{"compound": "monoclinic AlIn5As2Sb4", "space_group": "No. 6", "system": "neutral antisite Sb on the In sublattice (SbIn) (site 3 of 5), 24-atom simulation cell, with respect to the elemental phases", "method": "DFT-LDA", "remark": "doubtful: it includes the strain energy of another functional's geometry", "energy of formation [eV]": 1.32}
{"compound": "hexagonal SnCuBa", "space_group": "No. 187", "system": "neutral native Sn interstitial (Sn_i), calculated in a cell of 24 atoms", "method": "HSE06 hybrid DFT", "mean density of states in a window of roughly ±0.4 eV centred on EF [states/eV per atom]": 0.445}
{"compound": "Mg4Zn3CdTe8", "space_group": "C2", "method": "PET-OMat-S+D3(BJ) (machine-learned potential)", "modulus of rigidity (Hill average) [GPa]": 14.97, "Hill Young's modulus EH [GPa]": 40.12, "highest Γ-point phonon frequency of the simulation cell [1/cm]": 271.0, "MgZnTe2–MgCdTe2 mixing energy (I-42d endmembers as reference) [meV per atom]": 2.561, "Hill-averaged Poisson ratio": 0.340, "polycrystalline longitudinal elastic wave velocity vl [km s⁻¹]": 3.618}
{"compound": "rhombohedral Nb5Ta2(10-11) surface", "space_group": "No. 166", "system": "slab thickness = 7.9 Å", "method": "r2SCAN meta-GGA", "E_surf [J m⁻²]": 2.62}
{"compound": "cubic PdMoTi2", "space_group": "No. 225", "system": "neutral Pd vacancy (VPd), calculated in a cell of 32 atoms", "method": "HSE06 hybrid DFT", "mean density of states in a window of roughly ±0.4 eV centred on EF [states/eV per atom]": 0.433}
{"compound": "GeSe", "system": "Al substituting for Ge (AlGe) in a sheet, with 11.1% aluminum", "method": "HSE06 hybrid DFT", "remark": "doubtful", "net μ_spin per cell [μB]": 1}
{"compound": "monoclinic Sn4Si3C", "space_group": "No. 8", "method": "WC", "mean density of states in a window of roughly ±0.4 eV centred on EF [states/eV per atom]": 0.136}
{"compound": "trigonal MoNb2TaC2", "space_group": "No. 156", "method": "AM05", "mean density of states in a window of roughly ±0.4 eV centred on EF [states/eV per atom]": 0.389}
{"compound": "Rh2CoCu2Al5", "space_group": "Amm2", "system": "(010) surface, 8.3 Å film", "method": "HSE06 hybrid DFT", "remark": "doubtful", "WF [eV]": 4.78}
{"compound": "trigonal IrNaS2(11-20) surface", "space_group": "No. 164", "system": "slab thickness = 7.3 Å", "method": "HSE06 hybrid DFT", "calculated lowest direct band-gap energy E_dir [eV]": 1.337}
{"compound": "monoclinic SnVW2S8", "space_group": "No. 8", "system": "Ta substituting for W (Ta_W) (site 1 of 2), sublattice concentration 1/4", "method": "r²SCAN+rVV10", "mean density of states in a window of roughly ±0.4 eV centred on EF [states/eV per atom]": 0.357, "spin polarisation in the vicinity of the Fermi level [%]": -20.57, "net μ_spin per cell [μB]": 2.566, "maximum local spin moment [μB]": 1.253}
{"compound": "tetragonal Y2Mg3(110) surface", "space_group": "No. 123", "system": "slab thickness = 10.5 Å", "method": "r2SCAN meta-GGA", "calculated band gap [eV]": 0.00}
{"compound": "Zr2N2Se", "space_group": "P63/mmc", "system": "Ge substituting for N, 1 in 16", "method": "HSE06 hybrid DFT", "remark": "doubtful: it includes the strain energy of another functional's geometry", "substitution energy E_sub [eV]": 6.82}
{"compound": "In3GaTe3Se", "space_group": "Pm", "method": "MACE-MPA-0+D3(BJ) (machine-learned potential)", "cell volume per atom [Å^3/atom]": 32.5}
{"compound": "PtVMoSe6", "space_group": "Cm", "system": "sheet, 1 layer", "method": "HSE06 hybrid DFT", "calculated band gap [eV]": 0.00}
{"compound": "monoclinic Nb3TaNa4Se6Te2", "space_group": "No. 8", "method": "DFT (PBEsol)", "calculated density [g/cm3]": 6.316, "mean nearest-neighbour (NN) spacing [Å]": 2.706, "cell length a [Å]": 31.18, "unit cell dimension b [Å]": 3.567, "lattice parameter c [Å]": 6.177, "β angle of the conventional unit cell [°]": 101.4}
{"compound": "monoclinic SrP4", "space_group": "No. 14", "method": "r2SCAN meta-GGA", "cell length a [Å]": 6.074, "unit cell dimension b [Å]": 5.330, "lattice parameter c [Å]": 7.936}
{"compound": "TiWTa2C4", "system": "film with its surfaces parallel to the (100) planes, ~9 Å thick", "method": "DFT (PBEsol)", "cell length a [Å]": 4.382, "unit cell dimension b [Å]": 8.737, "mean nearest-neighbour (NN) spacing [Å]": 2.091, "vertical height h between the lowest and highest atoms [Å]": 6.761}
{"compound": "Fr2AgAuCl6", "space_group": "I4/mmm", "method": "r2SCAN meta-GGA", "hole eff. mass (directional harmonic avg.) [m₀]": 0.431}
{"compound": "rhombohedral AlAgMgBa", "space_group": "No. 160", "method": "DFT (PBEsol)", "cell volume per atom [Å^3/atom]": 28.4}
{"compound": "1T-PtS2", "space_group": "No. 164", "method": "sX-LDA", "calculated widest band gap in the vicinity of the Fermi level [eV]": 0.700, "calculated HOMO-LUMO gap [eV]": 0.700, "lab value": "band gap = 0.95 eV"}
{"compound": "monoclinic BiScO3(001) surface", "space_group": "No. 14", "system": "slab thickness = 3.8 Å", "method": "MACE-MPA-0 (machine-learned potential)", "E_surf [J m⁻²]": 0.36}
{"compound": "orthorhombic Ga4PdPtSc2", "space_group": "No. 38", "method": "DFT (PBEsol)", "formation energy per atom [eV atom⁻¹]": -0.86}
{"compound": "monoclinic ZrSrAs2O8", "space_group": "No. 12", "method": "r²SCAN+rVV10", "remark": "doubtful", "electron effective mass [m₀]": 1.00}
{"compound": "GaSe", "system": "2D sheet", "method": "HSEsol", "electron affinity χ [eV]": 3.40}
{"compound": "rhombohedral CrRbSe2(11-20) surface", "space_group": "No. 166", "system": "slab thickness = 3.8 Å", "method": "r²SCAN+rVV10", "E_surf [J m⁻²]": 0.43}
{"compound": "rhombohedral Bi2AgPtO6", "space_group": "No. 146", "system": "neutral B interstitial (B_i), calculated in a cell of 30 atoms", "method": "HSE06 hybrid DFT", "mean density of states in a window of roughly ±0.4 eV centred on EF [states/eV per atom]": 0.000}
{"compound": "monoclinic Tl3Cs2Br5", "space_group": "No. 12", "system": "In substituting for Tl (InTl) (6-fold site), sublattice concentration 1/9", "method": "DFT (PBEsol)", "substitution energy E_sub [eV]": 0.43}
{"compound": "monoclinic Al2NP(010) surface", "space_group": "No. 8", "system": "slab thickness = 3.5 Å", "method": "HSE06 hybrid DFT", "calculated lowest direct band-gap energy E_dir [eV]": 3.796}
{"compound": "trigonal LaSrNaF6", "space_group": "No. 143", "system": "O substituting for F (OF) (next to 8 F, 1 La, 1 Na and 2 Sr), with 5.56% oxygen", "method": "DFT (PBEsol)", "net μ_spin per cell [μB]": 1, "maximum local spin moment [μB]": 0.868}
{"compound": "orthorhombic AlInAsSb(100) surface", "space_group": "No. 59", "system": "slab thickness = 7.5 Å", "method": "HISS", "remark": "doubtful", "mean density of states in a window of roughly ±0.2 eV centred on EF [states/eV per atom]": 0.342}
{"compound": "monoclinic ReTa3S6Se2", "space_group": "No. 8", "method": "HISS", "mean density of states in a window of roughly ±0.4 eV centred on EF [states/eV per atom]": 0.273}